When Mn segregant at the Σ11 (332)[11̄0] STGB in fcc Cu (substituting for Cu 3.6 Å from the boundary plane, one solute atom per 1.20 nm²) is calculated with r2SCAN (remark: this method missed its lab check), the E_seg relative to a substitutional site in bulk Cu (negative if bound) is -0.09 eV.